With r²SCAN, we obtain for Cr on Al's site at the antiphase boundary on (110) in RhAl in Pm-3m (with a shift of 1/2[1-11], after sliding sideways from the ideal structure) a magnetic moment of Cr (on the site nearest the fault plane) of 2.94 μB and a magnetic moment of Cr (far from the fault) of 3.15 μB.
With PBEsol on r2SCAN geometries, we obtain for chromium diffusing by the vacancy mechanism in scandium trialuminide in Pm-3m, cubic (on the Al sublattice, in a pair with one Al vacancy) a magnetic moment of Cr (in the lowest state) of 2.81 μB.
Calculations on Cr_Ti at the (111) CTB with a cation twin plane in titanium(III) nitride in Fm-3m, cubic with r²SCAN yield a magnetic moment of Cr (on the site nearest the fault plane) of 1.72 μB and a magnetic moment of Cr (far from the fault) of 2.33 μB.